RPBE//rev-vdW-DF2 predicts that the iodine adatom on the HfSi (210) facet terminated by Si (axis convention b < c < a) (remark: the same calculation in rev-vdW-DF2 missed its lab check on binding energies) has a harmonic Gibbs free energy of adsorption at 10 Pa and 200 °C of -1.49 eV, a harmonic Gibbs free energy of adsorption at 10 Pa and 300 °C of -1.29 eV and a harmonic Gibbs free energy of adsorption at 10 Pa and 400 °C of -1.08 eV.

r2SCAN+rVV10//rev-vdW-DF2 gives BH2OC(CF3)(CHC(CF3)(O)) adsorbed on Ir(111) (remark: the same calculation in rev-vdW-DF2 missed its lab check on binding energies; a bond is so stretched that an adsorbate may be little more than its pieces; some starts fell apart, so it may be short-lived) a harmonic Gibbs free energy of adsorption at 10 Pa and 200 °C of -1.39 eV, a harmonic Gibbs free energy of adsorption at 10 Pa and 300 °C of -1.08 eV and a harmonic Gibbs free energy of adsorption at 10 Pa and 400 °C of -0.78 eV.

r2SCAN+rVV10//rev-vdW-DF2 predicts that SiF3CH3* on Ru(0001) (remark: the same calculation in rev-vdW-DF2 missed its lab check on binding energies) has a harmonic Gibbs free energy of adsorption at 10 Pa and 200 °C of 0.68 eV, a harmonic Gibbs free energy of adsorption at 10 Pa and 300 °C of 0.90 eV and a harmonic Gibbs free energy of adsorption at 10 Pa and 400 °C of 1.11 eV.

r2SCAN+rVV10//rev-vdW-DF2 predicts that cyclo[CH2CH2CH2CHCH] adsorbed on Ni/Si-terminated NiSi(010) (axes b < a < c) (remark: the same calculation in rev-vdW-DF2 missed its lab check on binding energies) has a harmonic Gibbs free energy of adsorption at 10 Pa and 200 °C of -0.92 eV, a harmonic Gibbs free energy of adsorption at 10 Pa and 300 °C of -0.63 eV and a harmonic Gibbs free energy of adsorption at 10 Pa and 400 °C of -0.35 eV.